rev-vdW-DF2//r2SCAN+rVV10 gives the reaction PhCOOH → C7H5O2* + H* (by O-H scission; PhCOOH = benzoic acid) on clean (110) facet of Mo (1.12 nm² cell) (remark: not checked against measurements) a final-state energy with products adsorbed, relative to reactants at infinite separation of -4.64 eV.